{"formula": "As3 Ga2 In2 Sb1", "sg": "No. 160", "case": "neutral vacancy on the In sublattice (site 1 of 2), 32-atom cell", "xc": "DFT-LDA", "remark": "doubtful", "density of states within about 0.4 eV of the Fermi energy [states/eV per atom]": 0.279}
{"formula": "MoPt2-type VNi2", "xc": "DFT-LDA", "density of states within about 0.4 eV of the Fermi energy [states/eV per atom]": 0.875}
{"formula": "Ti4C3", "sg": "R-3m", "xc": "DFT (PBEsol)", "density of states within about 0.4 eV of the Fermi energy [states/eV per atom]": 0.616}
{"formula": "Al2 C3 Zr5", "sg": "No. 12", "case": "B substituting for C (site 1 of 2), 1 in 9", "xc": "DFT (r2SCAN)", "density of states within about 0.4 eV of the Fermi energy [states/eV per atom]": 0.323}
{"formula": "Ga13 Ge2", "sg": "No. 166", "case": "Cl substituting for Ga (next to 2 Ge), 1 in 26", "xc": "DFT (PBEsol)", "remark": "doubtful", "density of states within about 0.4 eV of the Fermi energy [states/eV per atom]": 0.259}
{"formula": "Ga3 Pt2", "sg": "No. 164", "case": "Au substituting for Pt, 1 in 12", "xc": "DFT (PBE)", "density of states within about 0.4 eV of the Fermi energy [states/eV per atom]": 0.222}
{"formula": "Hf4CN3", "sg": "C2/m", "xc": "revTPSS", "density of states within about 0.4 eV of the Fermi energy [states/eV per atom]": 0.255}
{"formula": "Ag1 Al1 O12 Sb4", "sg": "No. 10", "case": "Sn substituting for Sb (site 2 of 2), 12.5% Sn", "xc": "DFT-LDA", "density of states within about 0.4 eV of the Fermi energy [states/eV per atom]": 0.135}
{"formula": "B2 MgSc", "sg": "No. 221", "case": "Li substituting for Mg, 1 in 16", "xc": "DFT (PBEsol)", "density of states within about 0.4 eV of the Fermi energy [states/eV per atom]": 1.137}
{"formula": "N2 Nb1 Ta1", "sg": "No. 6", "case": "neutral vacancy on the N sublattice (next to 5 Ta), 24-atom cell", "xc": "DFT (PBE)", "density of states within about 0.4 eV of the Fermi energy [states/eV per atom]": 0.244}
{"formula": "Hg6 Sc1 Zr1", "sg": "No. 187", "case": "neutral Sc on the Hg site (site 1 of 2), 24-atom cell", "xc": "vdW-DF", "density of states within about 0.4 eV of the Fermi energy [states/eV per atom]": 0.619}
{"formula": "Al5 Ta1", "sg": "No. 182", "xc": "r2SCAN+SOC", "density of states within about 0.4 eV of the Fermi energy [states/eV per atom]": 0.432}
{"formula": "Mo3 Nb1 Se8", "sg": "No. 25", "case": "Te substituting for Se (site 3 of 4), 1 in 16", "xc": "r2SCAN+rVV10", "remark": "doubtful", "density of states within about 0.4 eV of the Fermi energy [states/eV per atom]": 0.245}
{"formula": "gamma-CuTi-type TiAg", "case": "In substituting for Ag, 6.25% In", "xc": "LAK", "density of states within about 0.4 eV of the Fermi energy [states/eV per atom]": 0.473}
{"formula": "(10-10)-oriented hcp aluminum surface", "case": "4.9 Å film", "xc": "DFT (PBE)", "density of states within about 0.4 eV of the Fermi energy [states/eV per atom]": 0.493}
{"formula": "Ge3 Sn1", "sg": "No. 160", "case": "Si substituting for Ge (next to 4 Ge), under +0.5% of biaxial strain in the (0001) plane ({111} on the underlying cubic axes), 1 in 21", "xc": "DFT (PBEsol)", "density of states within about 0.4 eV of the Fermi energy [states/eV per atom]": 0.086}